Calculated properties

Within PET-MAD-S 1.6 (machine-learned potential), CNZr2 (P-6m2) is found to have an E_form of -1.41 eV atom⁻¹. AlGaIn4N6 (Pc) (m/n superlattice, m = 2, n = 2) was studied in PET-OMAD-S+D3(BJ) (machine-learned potential), where its E_form equals -0.33 eV atom⁻¹. Within DFT (PBEsol), TiNbCu2Al4 (P-4m2) is found to have an E_form of -0.19 eV atom⁻¹. Within DFT (PBEsol), AgMn6N2Zn (P4/mmm) is found to have an E_form of -0.23 eV atom⁻¹.